Computed values

Within rev-vdW-DF2, gaseous Ta4Cl16F4 in the saturated vapor over solid Ta4Cl16F4 (molecular crystal, space group I-4, 1 formula unit per primitive cell) (remark: this method missed its lab check on differences between like compounds; melting and decomposition are ignored; this functional's sublimation energies depend on the pseudopotentials) is found to have a vapor mole fraction yi at P_sat = 1 Torr of 1.4e-05.
Sc on Al's site in wurtzite AlN [P63mc] (neutral, 1e20 defects/cm³, averaged over directions) was studied in HSE06 (partly with r2SCAN force constants) + T-matrix and Boltzmann transport (remark: the same calculation in r2SCAN missed its lab check), where its kL (T = 300 K, boundary scattering length 20 nm) equals 31.5 W m⁻¹ K⁻¹, its kL (T = 300 K, boundary scattering length 100 nm) equals 70.5 W m⁻¹ K⁻¹ and its kL (T = 300 K, boundary scattering length 1000 nm) equals 125 W m⁻¹ K⁻¹.